dissociative electron capture by gaseous TaCl5(AsH3) to form the TaCl5⁻ anion and neutral AsH3 by r2SCAN-D4//ωB97X-D3(BJ) (remark: not checked against measurements) => thermochemical threshold energy at 0 K -1.93 eV
the gas-phase dissociative ionization e⁻ + TiCl3(OtBu) → TiCl3 + OtBu⁺ (rearranged) + 2 e⁻ by B2GP-PLYP-D3(BJ)//ωB97X-D3(BJ) (remark: not checked against measurements) => thermochemical threshold energy at 0 K 10.36 eV
the gas-phase dissociative ionization e⁻ + Nb(NtBu) → Nb + NtBu⁺ (rearranged) + 2 e⁻ by PBE0-D3(BJ)//ωB97X-D3(BJ) (remark: not checked against measurements) => thermochemical threshold energy at 0 K 11.01 eV
gas-phase ion-pair formation e⁻ + Hdmae → (CH3)2NCH2CH2⁺ (rearranged) + OH⁻ + e⁻, parent molecule: 2-dimethylaminoethanol by r2SCAN-D4//ωB97X-D3(BJ) (remark: not checked against measurements) => thermochemical threshold energy at 0 K 6.98 eV
gas-phase dissociative ionization e⁻ + TiCl3(NHMe) → TiCl2(NHMe)⁺ + Cl + 2 e⁻ by B2GP-PLYP-D3(BJ)//ωB97X-D3(BJ) (remark: not checked against measurements) => thermochemical threshold energy at 0 K 11.83 eV
dissociative electron attachment to gas-phase ZnClI yielding I⁻ and ZnCl by PBE0-D3(BJ)//ωB97X-D3(BJ) (remark: not checked against measurements) => thermochemical threshold energy at 0 K 0.27 eV
gas-phase dissociative ionization e⁻ + C6F14 → n-C4F9 + C2F5⁺ + 2 e⁻, parent molecule: perfluorohexane by B2GP-PLYP-D3(BJ)//ωB97X-D3(BJ) (remark: this method's mean absolute error is over its lab check's limit) => thermochemical threshold energy at 0 K 12.82 eV
gas-phase dissociative electron attachment e⁻ + MoO2Cl(OiPr) → MoO2Cl⁻ + OiPr by r2SCAN-D4//ωB97X-D3(BJ) (remark: not checked against measurements; a ground state's spin is unsure) => thermochemical threshold energy at 0 K 2.00 eV
SnCl⁺ + F + 2e⁻ channel in electron ionization of gaseous SnFCl by r2SCAN-D4//ωB97X-D3(BJ) (remark: not checked against measurements) => thermochemical threshold energy at 0 K 12.36 eV
electron-impact fragmentation of CHF3 gas into the cation CHF2⁺ and the atomic anion F⁻ by r2SCAN-D4//ωB97X-D3(BJ) (remark: not checked against measurements) => thermochemical threshold energy at 0 K 10.81 eV
the gas-phase dissociative electron attachment e⁻ + Ga(CH2tBu)Cl2 → GaCl2 + CH2tBu⁻ by ωB97M-V//ωB97X-D3(BJ) (remark: not checked against measurements) => thermochemical threshold energy at 0 K 3.04 eV
the gas-phase dissociative ionization e⁻ + WCl5(SH) → WCl4(SH) + Cl⁺ + 2 e⁻ by ωB97M-V//ωB97X-D3(BJ) (remark: not checked against measurements) => thermochemical threshold energy at 0 K 14.56 eV
dissociative electron capture by AlS yielding Al⁻ + S in the gas phase by r2SCAN-D4//ωB97X-D3(BJ) (remark: not checked against measurements) => thermochemical threshold energy at 0 K 3.82 eV
the gas-phase dissociative electron attachment e⁻ + InH2(OiPr) → InH2 + OiPr⁻ by PBE0-D3(BJ)//ωB97X-D3(BJ) (remark: not checked against measurements) => thermochemical threshold energy at 0 K 1.58 eV
the gas-phase dissociative electron attachment e⁻ + MoSCl → MoCl⁻ + S by r2SCAN-D4//ωB97X-D3(BJ) (remark: not checked against measurements; a ground state's spin is unsure) => thermochemical threshold energy at 0 K 3.35 eV
dissociative electron capture by gaseous BH2(CO) to give BH(CO)⁻ and atomic hydrogen by PBE0-D3(BJ)//ωB97X-D3(BJ) (remark: not checked against measurements) => thermochemical threshold energy at 0 K 2.64 eV
gas-phase dissociative ionization e⁻ + CHF2CH2 → CH2=CF2 + H⁺ + 2 e⁻, parent molecule: 2,2-difluoroethyl radical by B2GP-PLYP-D3(BJ)//ωB97X-D3(BJ) (remark: not checked against measurements) => thermochemical threshold energy at 0 K 15.09 eV
dissociative electron capture by gaseous InCl2(AsH3) to form the InCl2⁻ anion and neutral AsH3 by ωB97M-V//ωB97X-D3(BJ) (remark: not checked against measurements) => thermochemical threshold energy at 0 K -2.96 eV
gas-phase dissociative ionization e⁻ + AlMe2(OEt) → AlMe2⁺ + OEt + 2 e⁻ by B2GP-PLYP-D3(BJ)//ωB97X-D3(BJ) (remark: not checked against measurements; a structure keeps a stray imaginary mode) => thermochemical threshold energy at 0 K 11.10 eV
electron-impact fragmentation of C2F4 gas into the cation C2F3⁺ and the atomic anion F⁻, parent molecule: tetrafluoroethylene by PBE0-D3(BJ)//ωB97X-D3(BJ) (remark: not checked against measurements; a ground state's spin is unsure) => thermochemical threshold energy at 0 K 11.96 eV
gas-phase dissociative ionization e⁻ + Si2Me6 → SiMe2(SiMe3) + CH3⁺ + 2 e⁻ by ωB97M-V//ωB97X-D3(BJ) (remark: not checked against measurements) => thermochemical threshold energy at 0 K 13.55 eV
the gas-phase dissociative ionization e⁻ + TaCl4(NEtMe) → TaCl4 + NEtMe⁺ (rearranged) + 2 e⁻ by r2SCAN-D4//ωB97X-D3(BJ) (remark: not checked against measurements) => thermochemical threshold energy at 0 K 8.52 eV
gas-phase ion-pair formation e⁻ + GaMe2(OEt) → GaMe2⁺ + OEt⁻ + e⁻ by B2GP-PLYP-D3(BJ)//ωB97X-D3(BJ) (remark: not checked against measurements) => thermochemical threshold energy at 0 K 8.39 eV
gas-phase dissociative electron attachment e⁻ + GaMe2(CH2Ph) → GaMe2 + CH2Ph⁻ by r2SCAN-D4//ωB97X-D3(BJ) (remark: not checked against measurements) => thermochemical threshold energy at 0 K 1.70 eV